First-principles data

Task: estimate the r²SCAN result for an ordered alloy formed by replacing 1 out of every 16 Ge atoms with Ga in Ge (space group Fd-3m) (charge-neutral Ge15Ga cell with R3m symmetry, under [111] uniaxial tensile stress, remaining stresses zero).
Answer: interatomic distance for the most elongated Ge–Ge neighbor pair under 0% tensile strain 2.474 Å, interatomic distance for the most elongated Ge–Ge neighbor pair under 1% tensile strain 2.486 Å, interatomic distance for the most elongated Ge–Ge neighbor pair under 2.5% tensile strain 2.508 Å, interatomic distance for the most elongated Ge–Ge neighbor pair under 5% tensile strain 2.549 Å, interatomic distance for the most elongated Ge–Ge neighbor pair under 7.5% tensile strain 2.595 Å and interatomic distance for the most elongated Ge–Ge neighbor pair under 10% tensile strain 2.650 Å